Task: estimate the r2SCAN+D3(BJ) result for Pb4H6Cl10Si4 [P-1, triclinic] (at 4.5 GPa).
Answer: electron effective mass 0.49 m₀

Task: estimate the HSE06 hybrid DFT result for RbMoO3Cl [P2_1/m, monoclinic] (remark: doubtful).
Answer: electron effective mass 5.98 m₀

Task: estimate the r2SCAN meta-GGA result for NaNbO3 (sodium niobium oxide) [P4mm, tetragonal] (sheared by +5.4% between the [001] and [110] axes).
Answer: electron effective mass 0.52 m₀

Task: estimate the r2SCAN meta-GGA result for Sn2TiS6 [P-31m].
Answer: electron effective mass 0.55 m₀

Q: What does AM05 give for CdAlInS2Te2 [C2, monoclinic]?
A: The electron effective mass is 0.18 m₀.

Q: What does rVV10 give for BiSe2 (bismuth diselenide) [P-1, triclinic] (remark: doubtful)?
A: The electron effective mass is 0.13 m₀.

Q: What does DFT-LDA give for K7AgO4 [Imm2]?
A: The electron effective mass is 0.38 m₀.

Task: estimate the AM05+U result for Mg2ZrTiO6 [P4/mmm].
Answer: electron effective mass 0.28 m₀

Task: estimate the TASK result for PbZn3Se2Te2 [Pmm2, orthorhombic].
Answer: electron effective mass 0.33 m₀

Task: estimate the DFT (PBEsol) result for Ag2MnSiSe4 [I-4, tetragonal].
Answer: electron effective mass 0.19 m₀

Task: estimate the DFT (PBEsol) result for ordered MgPbP1.5As0.5 [C2, monoclinic] (remark: doubtful: the gap is so narrow that the bands may be inverted).
Answer: electron effective mass 0.04 m₀

Task: estimate the rVV10 result for SiCl4 (tetrachlorosilane) [I-43m, cubic].
Answer: electron effective mass 0.70 m₀

Q: What does r2SCAN meta-GGA give for ordered Mg0.5Zn0.25Cd0.25O [P1, triclinic] (P1 ordered phase)?
A: The electron effective mass is 0.27 m₀.

Q: What does rVV10 give for C2H6Cl5TaTe [Cmc2_1, orthorhombic] (at 4 GPa) (remark: doubtful)?
A: The electron effective mass is 2.76 m₀.

Q: What does TM give for LaIrH6 [R-3m, rhombohedral]?
A: The electron effective mass is 0.61 m₀.

Task: estimate the r2SCAN+rVV10 result for ordered Ba0.5Ca0.5HfO3 [Fm-3m, cubic] (constrained to the BaSrHf2O6 lattice).
Answer: electron effective mass 0.50 m₀